| formula | symmetry | case | functional | result |
|---|---|---|---|---|
| InLiO | P4/mmm | biaxially strained by +1.5% in the (001) plane | GGA-PBEsol | lowest optical phonon at the zone centre (negative if imaginary) 69.54 cm⁻¹ |
| ordered W₀.₇₅Mo₀.₂₅Si₂ | C2/m | +3% equibiaxial strain in (001), other strain components zero | GGA-PBEsol | density of states within about 0.4 eV of the Fermi level 0.146 states/eV per atom; energy relative to the unstrained cell 39.52 meV/atom; mean in-plane stress, positive in tension 14.80 GPa |